Computed values

an antiparallel bilayer of CdI2-type ZnCl2 on H-MoTe2 with its upper layer shifted 5/12 of the cell's long diagonal from AbA AcB stacking, sites lettered from the bottom, anions in capitals, strained to a common lattice, AbA BaC is at 1/3 / r2SCAN+rVV10 (remark: not checked against measurements) / energy relative to AbA BaC stacking 7.03 meV per unit cell / interlayer spacing between the facing atomic planes 3.491 Å / electrostatic potential step (vacuum above minus below) 122.6 mV